monoclinic CdS2O3·2H2O (P21/c, #14); r²SCAN+rVV10; me*[010]: 0.44 m_e; electron effective mass in a direction tilted 10 degrees from the a axis: 0.45 m_e; effective mass of electrons at an angle of 10° to the normal of the ab plane: 0.56 m_e
CsRbAuSb (P21/m); r²SCAN+rVV10; me*[010]: 0.35 m_e; electron effective mass in a direction tilted 6 degrees from the a axis: 0.52 m_e; effective mass of electrons at an angle of 6° to the normal of the ab plane: 1.0 m_e
trigonal AgAsF6 (P-31c, #163); DFT (r2SCAN); effective mass of electrons in the (001) plane: 0.64 m_e; electron effective mass along c: 0.59 m_e
orthorhombic RbBa2PaO5 (Immm, #71); DFT (r2SCAN); me*[100]: 1.2 m_e; me*[010]: 1.8 m_e; electron effective mass along c: 1.9 m_e